{"compound": "the sublimation Ti2(C8H14NO2)2(OiPr)6(s) → Ti2(C8H14NO2)2(OiPr)6(g) (C8H14NO2 has SMILES COCCN=C(C)C=C(C)[O-])", "system": "molecular crystal, space group P-1, 1 formula unit per primitive cell, hypothetical packing copied from the Zr analogue", "method": "PBE0-D4//rev-vdW-DF2", "remark": "the same calculation in rev-vdW-DF2 missed its lab check on differences between like compounds", "ΔE_sub (static, no vibrations) [kJ mol⁻¹]": 147.9, "Δ_subH at 298 K [kJ mol⁻¹]": 145.8, "D4 dispersion contribution to the static sublimation energy [kJ mol⁻¹]": 196.6}